Simulation summary

PBE0-D3(BJ)//ωB97X-D3(BJ) gives the dissociative attachment process e + TeOBr → Br + TeO⁻ in the gas phase (remark: not checked against measurements) a minimum energy thermochemically required for the reaction at 0 K of 0.45 eV.
r2SCAN-D4//ωB97X-D3(BJ) gives the dissociative attachment process e + CHBr3 → Br + CHBr2⁻ in the gas phase (remark: not checked against measurements) a minimum energy thermochemically required for the reaction at 0 K of 0.85 eV.
ωB97M-V//ωB97X-D3(BJ) gives the gas-phase dissociative ionization e⁻ + AlH2(NEtMe2) → AlH2 + NEtMe2⁺ + 2 e⁻ (remark: not checked against measurements) a minimum energy thermochemically required for the reaction at 0 K of 8.72 eV.
r2SCAN-D4//ωB97X-D3(BJ) gives the gas-phase dissociative electron attachment e⁻ + SnMeF → SnMe⁻ + F (remark: not checked against measurements) a minimum energy thermochemically required for the reaction at 0 K of 4.07 eV.
PBE0-D3(BJ)//ωB97X-D3(BJ) gives the electron-induced ion-pair dissociation of gaseous IrCl2(NH2) into NH2⁺ and IrCl2⁻ (remark: not checked against measurements) a minimum energy thermochemically required for the reaction at 0 K of 10.85 eV.
PBE0-D3(BJ)//ωB97X-D3(BJ) gives the gas-phase dissociative electron attachment e⁻ + Co(CO)(NO)(NCMe) → Co(NO)(NCMe)⁻ + CO (NCMe: acetonitrile) (remark: not checked against measurements) a minimum energy thermochemically required for the reaction at 0 K of 0.41 eV.
CCSD(T)//ωB97X-D3(BJ) gives the reaction CoClBr(g) + e⁻ → CoCl(g) + Br⁻(g) (remark: not checked against measurements; spin-contaminated) a minimum energy thermochemically required for the reaction at 0 K of 0.58 eV.
CCSD(T)//ωB97X-D3(BJ) predicts that the dissociative (e,2e) reaction of gas-phase PCl leading to Cl⁺ and atomic P (remark: not checked against measurements) has a minimum energy thermochemically required for the reaction at 0 K of 16.09 eV.
PBE0-D3(BJ)//ωB97X-D3(BJ) gives the gas-phase dissociative ionization e⁻ + SiH2(NHtBu)2 → SiH2(NHtBu) + NHtBu⁺ (rearranged) + 2 e⁻ (remark: not checked against measurements) a minimum energy thermochemically required for the reaction at 0 K of 9.02 eV.
r2SCAN-D4//ωB97X-D3(BJ) gives the gas-phase electron-impact dissociative ionization e + HfCl3(OH) → HfCl2(OH)⁺ + Cl + 2e (remark: not checked against measurements) a minimum energy thermochemically required for the reaction at 0 K of 12.64 eV.
PBE0-D3(BJ)//ωB97X-D3(BJ) gives the ionizing collision of an electron with a free ZrHCl2 molecule producing ZrCl2 + H⁺ + 2e (remark: not checked against measurements) a minimum energy thermochemically required for the reaction at 0 K of 16.59 eV.
r2SCAN-D4//ωB97X-D3(BJ) gives the gas-phase dissociative ionization e⁻ + GaEt2Cl → GaEtCl⁺ + C2H5 + 2 e⁻ (remark: not checked against measurements) a minimum energy thermochemically required for the reaction at 0 K of 9.62 eV.
CCSD(T)//ωB97X-D3(BJ) predicts that the gas-phase dissociative ionization e⁻ + TeEtF → TeF⁺ + C2H5 + 2 e⁻ (remark: not checked against measurements) has a minimum energy thermochemically required for the reaction at 0 K of 11.36 eV.
CCSD(T)//ωB97X-D3(BJ) gives the gas-phase ion-pair dissociation e⁻ + PtH2 → PtH⁺ + H⁻ + e⁻ (remark: not checked against measurements) a minimum energy thermochemically required for the reaction at 0 K of 11.79 eV.
PBE0-D3(BJ)//ωB97X-D3(BJ) predicts that the gas-phase electron-impact dissociative ionization e + CHFCl → CFCl⁺ + H + 2e (remark: not checked against measurements) has a minimum energy thermochemically required for the reaction at 0 K of 13.28 eV.
ωB97M-V//ωB97X-D3(BJ) gives the gas-phase dissociative electron attachment e⁻ + InMe2(iBu) → InMe(iBu) + CH3⁻ (remark: not checked against measurements) a minimum energy thermochemically required for the reaction at 0 K of 2.70 eV.
B2GP-PLYP-D3(BJ)//ωB97X-D3(BJ) gives the gas-phase dissociative electron attachment e⁻ + In(O)H → InO⁻ + H (remark: not checked against measurements) a minimum energy thermochemically required for the reaction at 0 K of 0.11 eV.
ωB97M-V//ωB97X-D3(BJ) predicts that the gas-phase dissociative electron attachment e⁻ + GeCl2(OtBu) → GeCl2 + OtBu⁻ (remark: not checked against measurements) has a minimum energy thermochemically required for the reaction at 0 K of -0.08 eV.
PBE0-D3(BJ)//ωB97X-D3(BJ) predicts that the gas-phase dissociative electron attachment e⁻ + Mg(NMe2)(OH) → Mg(NMe2)⁻ + OH (remark: not checked against measurements) has a minimum energy thermochemically required for the reaction at 0 K of 3.27 eV.
CCSD(T)//ωB97X-D3(BJ) predicts that the gas-phase dissociative ionization e⁻ + Zr(NH2)(NMe2) → Zr(NH2) + NMe2⁺ + 2 e⁻ (remark: not checked against measurements; a ground state's spin is unsure; the ion is taken intact, though it has a lower isomer) has a minimum energy thermochemically required for the reaction at 0 K of 12.74 eV.
ωB97M-V//ωB97X-D3(BJ) predicts that the gas-phase dissociative ionization e⁻ + GeCl2(OtBu) → GeCl(OtBu) + Cl⁺ + 2 e⁻ (remark: not checked against measurements) has a minimum energy thermochemically required for the reaction at 0 K of 14.84 eV.
B2GP-PLYP-D3(BJ)//ωB97X-D3(BJ) predicts that the gas-phase dissociative ionization e⁻ + Mo(NtBu)2Cl → Mo(NtBu)Cl + NtBu⁺ (rearranged) + 2 e⁻ (remark: not checked against measurements; spin-contaminated) has a minimum energy thermochemically required for the reaction at 0 K of 10.88 eV.
PBE0-D3(BJ)//ωB97X-D3(BJ) gives the gas-phase ion-pair formation e⁻ + HfCp2Me → HfCp2⁺ + CH3⁻ + e⁻ (remark: not checked against measurements) a minimum energy thermochemically required for the reaction at 0 K of 8.48 eV.
PBE0-D3(BJ)//ωB97X-D3(BJ) predicts that the gas-phase dissociative electron attachment e⁻ + YCl2(OiPr) → YCl(OiPr)⁻ + Cl (remark: not checked against measurements) has a minimum energy thermochemically required for the reaction at 0 K of 4.22 eV.